DFT results

| Compound | Symmetry | Method | Spin splitting ΔEVB [meV] | Valence-band linear Rashba/Dresselhaus spin-splitting coefficient [eV Å] | Spin-splitting energy ΔE (CB) [meV] | Spin-splitting parameter α of the conduction band [eV Å] |
|---|---|---|---|---|---|---|
| Mo2O3(PO4)2 | Pnma | r²SCAN with spin–orbit coupling | 0.00 | 0.00 | 0.00 | 0.00 |